Simulation summary

With rev-vdW-DF2, we obtain for the reaction MoO(PhMe)* → MoO* + PhMe* on Mo(110) (remark: the saddle has no imaginary mode on a rigid slab) a length of the breaking Mo-C bond in the transition state of 2.71 angstrom, a net Bader charge of the adsorbate at the transition state of -1.73 e and a zero-point energy correction to the forward activation energy of 0.00 eV.